* CdAl2SeS3 (space group P1): r2SCAN meta-GGA zz component of the Cd electric-field-gradient tensor in its principal axis system 4.48 ×10²¹ V/m², cadmium electric field gradient (EFG) asymmetry parameter 0.35, zz component of the Se electric-field-gradient tensor in its principal axis system -13.2 ×10²¹ V/m², selenium electric field gradient (EFG) asymmetry parameter 0.36
* YRhGe (space group P-62m): r2SCAN meta-GGA reflectance (λ = 450 nm) 41 %, reflectance (λ = 550 nm) 45 %, reflectance (λ = 633 nm) 43 %, reflectance (λ = 650 nm) 43 %
* Ba2PdPt3Al4 (space group P-4m2): r2SCAN meta-GGA perceptual lightness L* 83, a* coordinate in CIELAB color space -1, CIE 1976 b* coordinate 8, colour coordinate C* (CIELAB) 9
* FeMg3Ca4Si8O24 (space group P1): r²SCAN+U net spin moment 0.10 μB/atom